Simulation summary

Calculations on LaHI2 (space group R3m, rhombohedral) with rVV10+SOC (remark: doubtful) yield a conduction-band effective mass of 1.69 m₀.
Calculations on B2PAs (space group I-42d, tetragonal) (ε = +1.6% along [001], all other strain components zero) with GFN1-xTB (tight binding) yield a conduction-band effective mass of 0.40 m₀.
Calculations on MgZn3STe3 (space group Amm2, orthorhombic) (+1% axial strain in the [100] direction) with BLYP (remark: doubtful: the differences between the cells may be largely numerical noise or rounding) yield a conduction-band effective mass of 0.11 m₀.
Calculations on AlB6N7 (space group R3, rhombohedral) with DFT (PBEsol) yield a conduction-band effective mass of 0.80 m₀.